First-principles data

r2SCAN meta-GGA predicts that BaB2C2 (P4/mbm) has a wavelength at the reflectance minimum of 420 nm and a minimum reflectance of the dip of 20 %. r2SCAN meta-GGA gives RhCoTi2 (Fm-3m, No. 225) a wavelength at the reflectance minimum of 730 nm and a minimum reflectance of the dip of 44 %. r2SCAN meta-GGA predicts that ZrHf2Sc (Imm2, No. 44) has a wavelength at the reflectance minimum of 740 nm and a minimum reflectance of the dip of 52 %. r2SCAN meta-GGA predicts that GaCoMn2C (P4/mmm, No. 123) has a wavelength at the reflectance minimum of 510 nm and a minimum reflectance of the dip of 35 %. r2SCAN meta-GGA gives Cu4Ba2Sb3As (P-4m2, No. 115) a wavelength at the reflectance minimum of 640 nm and a minimum reflectance of the dip of 30 %. r2SCAN meta-GGA predicts that GaZn2Au4Ca (R-3m, No. 166) has a wavelength at the reflectance minimum of 520 nm and a minimum reflectance of the dip of 66 %. r2SCAN meta-GGA predicts that Sc6HfS8 (Fm-3m) has a wavelength at the reflectance minimum of 470 nm and a minimum reflectance of the dip of 4 %. r2SCAN meta-GGA predicts that vanadium (Im-3m, No. 229) has a wavelength at the reflectance minimum of 740 nm and a minimum reflectance of the dip of 45 %. r2SCAN meta-GGA gives Sc4SbN2S (P-6m2) a wavelength at the reflectance minimum of 420 nm and a minimum reflectance of the dip of 30 %. r2SCAN meta-GGA predicts that GaZnNi2 (P4/mmm, No. 123) has a wavelength at the reflectance minimum of 400 nm and a minimum reflectance of the dip of 28 %. r²SCAN+rVV10 gives La6Ge2SiSe3 (C2/m) a wavelength at the reflectance minimum of 550 nm and a minimum reflectance of the dip of 29 %. r2SCAN meta-GGA predicts that Ru4FeV5 (P4/mmm, No. 123) has a wavelength at the reflectance minimum of 530 nm and a minimum reflectance of the dip of 56 %. r2SCAN meta-GGA predicts that RuCoMn2 (P4/mmm, No. 123) has a wavelength at the reflectance minimum of 630 nm and a minimum reflectance of the dip of 54 %. r2SCAN meta-GGA gives AuNiS2 (P6_3/mmc, No. 194) a wavelength at the reflectance minimum of 630 nm and a minimum reflectance of the dip of 34 %. r2SCAN meta-GGA predicts that SnMgTb (I4/mmm, No. 139) has a wavelength at the reflectance minimum of 460 nm and a minimum reflectance of the dip of 42 %. r2SCAN meta-GGA predicts that IrCo4 (I4/m, No. 87) has a wavelength at the reflectance minimum of 460 nm and a minimum reflectance of the dip of 58 %. r2SCAN meta-GGA predicts that Zr2GaAl5 (Pbam) has a wavelength at the reflectance minimum of 560 nm and a minimum reflectance of the dip of 44 %. r2SCAN meta-GGA predicts that TiNbSi (P-62m) has a wavelength at the reflectance minimum of 440 nm and a minimum reflectance of the dip of 41 %. r2SCAN meta-GGA gives Y3RuZn2 (Cmmm) a wavelength at the reflectance minimum of 400 nm and a minimum reflectance of the dip of 41 %. r2SCAN meta-GGA gives PtFeV2 (P4/mmm, No. 123) a wavelength at the reflectance minimum of 550 nm and a minimum reflectance of the dip of 55 %. r2SCAN meta-GGA predicts that Mg2PtSi2 (P4/mbm) has a wavelength at the reflectance minimum of 410 nm and a minimum reflectance of the dip of 42 %. r2SCAN meta-GGA predicts that Ni2ZnGe (Fm-3m) has a wavelength at the reflectance minimum of 630 nm and a minimum reflectance of the dip of 36 %. r2SCAN meta-GGA gives Ni3Sc2Si5 (Cmc2_1, No. 36) a wavelength at the reflectance minimum of 680 nm and a minimum reflectance of the dip of 52 %. r2SCAN meta-GGA predicts that NbVMn2 (Fm-3m) has a wavelength at the reflectance minimum of 460 nm and a minimum reflectance of the dip of 50 %.